First-principles data

According to r2SCAN+rVV10, the (001) face of Cs2Pt2In intermetallic (Immm, #71) has a surface energy of 0.22 J/m². At the r2SCAN meta-GGA level, the (11-26) surface of V3N2 (R-3c) shows a surface energy of 2.45 J/m². According to r2SCAN meta-GGA, CaSiAs2 (110) (I-42d, #122) has a surface energy of 0.60 J/m². According to DFT (PBEsol), the (10-14) face of BaCu2Ga intermetallic (R-3m, #166) has a surface energy of 0.84 J/m².